{"compound": "a-InGaZnO₄ obtained at a quenching rate of 3 K ps⁻¹", "system": "H atom (of a hydroxyl; nearest O at 0.999 and 1.60 Å; its O has Zn at 1.93 Å (which has 4 O), Zn at 2.04 Å (4 O), In at 2.23 Å (6 O)) at interstitial H (charge -1; as a hydroxyl; nearest metals Ga at 2.3 Å, Zn at 2.5 Å, Zn at 2.6 Å, In at 3.0 Å and Zn at 3.1 Å)", "method": "r²SCAN", "remark": "such values missed their lab check, which had only other elements; a learned potential made the glass; it may ionize in a larger cell; metals trap two of the electrons, and in HSE06 such forms are almost never as stable as charge +1", "nuclear quadrupole coupling constant C_Q of ²H [MHz]": 0.189, "η (EFG)": 0.08}